Compound, Symmetry, Functional, Remark, K_0 [GPa]
tetragonal Fe4CoTl5, P4/mmm, SevenNet-l3i5 (machine-learned potential), -, 120
monoclinic AsFCl2, Cm, r²SCAN+D3(BJ), doubtful: it relaxed to a cell whose proportions differ from the given one's by over 8%, 9
SrScAgTe3, P21/m, MACE-MPA-0+D3(BJ) (machine-learned potential), doubtful: it relaxed to a cell whose proportions differ from the given one's by over 8%, 40
trigonal Cd2SeTe, P3m1, r²SCAN, -, 44
tetragonal TiGeO4, I-4, GGA-PBEsol, -, 10
MgPb3Sn2Se6, P3m1, r²SCAN, -, 54
Sc4PtPd2Zn, R-3m, r²SCAN, -, 115
Ba2Sc2O5, P4/mmm, r²SCAN, -, 116
tetragonal Ta4Co5, I4/mmm, EAM (force field), -, 207
Sc4AlC2Pb, P-6m2, r²SCAN, -, 94
tetragonal BaMgCo5P2, P4/mmm, MACE-MPA-0 (machine-learned potential), -, 97
orthorhombic Ta2Nb3Pd, Cmmm, HSE, -, 194